Simulation summary

When AlB2N2Sb (No. 156) is calculated with DFT-PBEsol, the density of states within about 0.2 eV of the Fermi energy is 0.179 states/eV per atom.